DFT results

r2SCAN+rVV10 predicts that a single C adatom on Ta(110) (remark: the saddle lies beneath the surface) has a distance to the closest Ta atom at the transition state for the easiest surface hop of 1.96 Å, a vertical distance above the clean surface's outermost atom at the saddle of the minimum-barrier hop of -0.45 Å, a Bader charge at the saddle point of the lowest-barrier hop of -1.74 e and an absolute Hirshfeld spin moment of the adatom at the saddle point of the easiest hop of 0.00 Bohr magnetons.